GGA-PBEsol run on amorphous InGaZnO4 surface carrying 6.9 × 10¹⁴ OH/cm², band of the O-H stretch of hydrogen-bonded OH bonded to two Zn (one mode per cell) at the reacting site after the step O-H* + AlMe3 → O-AlMe2* + CH4, 1.2 nm² cell (remark: one small patch, and a learned potential made the glass; the product may have lower forms) finished: mean length of the bonds involved in the stretch = 0.995 Å
GGA-PBEsol run on α-cristobalite SiO2(101) surface with 4.9 single silanol groups per nm², band of the Si-O stretch of O bonded to Hf and Si (mixed with the Hf-O stretch of O bonded to Hf and Si; one mode per cell) at the reacting site before the step O-HfCl3* + tBuOH → O-HfCl2(OtBu)* + HCl (earlier: HfCl4 binds at O-H and loses Cl as HCl), 1.6 nm² cell finished: mean length of the bonds involved in the stretch = 1.629 Å
rev-vdW-DF2 run on Si(001)-2×1 with adsorbed H on all spectator sites, band of the Si-Cl stretch of Cl bonded to Si (2 modes per cell) at the reacting site after the step SiH2Cl2(g) → SiH2Cl* + Cl* (at the two atoms of one dimer (bare Si and bare Si)), 2.4 nm² cell (remark: the product may have lower forms) finished: mean length of the bonds involved in the stretch = 2.090 Å
rev-vdW-DF2 run on Ge(100)-(2×1):H,SH (one of each per dimer, SH at the same end of every dimer in a row), band of the symmetric Si-C stretch of CH3 bonded to Si (one mode per cell) at the reacting site after the step S-H* + SiMe3(NMe2) → S-SiMe3* + HNMe2, 1.3 nm² cell (remark: the product may have lower forms) finished: mean length of the bonds involved in the stretch = 1.877 Å
r²SCAN+rVV10 run on bare (110)-oriented Mo, band of the antisymmetric W-C stretch of C bonded to O and W (one mode per cell) at the reacting site after the step W(CO)6 → W(CO)5* + CO*, 1.1 nm² cell (remark: the product may have lower forms) finished: mean length of the bonds involved in the stretch = 2.038 Å, bond-projected interatomic force constant in Cartesian coordinates = 8.0 eV/Å², contrib. of named motion to band = 46 %
rev-vdW-DF2 run on β-Si3N4(0001) with NH2 and NH coverages of 6.0 and 6.0 nm⁻², band of the antisymmetric Hf-N stretch of NH2 bonded to Hf (2 modes per cell) at the reacting site before the step N-H* + N-Hf(NH2)3* → (N)2Hf(NH2)2* + NH3 (earlier: HfCl4 binds at N-H and loses Cl as HCl, then NH3 replaces the grafted group's Cl with NH2, releasing HCl (three times)), 1.5 nm² cell finished: mean length of the bonds involved in the stretch = 2.111 Å
GGA-PBEsol run on hydroxyl-terminated α-Al2O3(0001) (15.3 μ-OH/nm²), band of the Mo-F stretch of F bonded to Mo (one mode per cell) at the reacting site after the step O-H* + (O)2MoF4* → (O)3MoF3* + HF (earlier: MoF6 binds at O-H and loses F as HF, then the grafted group loses F as HF to another O-H), 1.4 nm² cell (remark: the product may have lower forms) finished: mean length of the bonds involved in the stretch = 1.875 Å
r²SCAN+rVV10 run on bare (110)-oriented Ta, band of the C-H stretch of CH bonded to two C and two Ta (4 modes per cell) at the reacting site after the step RuCp2 → Ru(C5H5)* + C5H5*, 1.2 nm² cell (remark: the product may have lower forms) finished: mean length of the bonds involved in the stretch = 1.092 Å, bond-projected interatomic force constant in Cartesian coordinates = 30.3 eV/Å²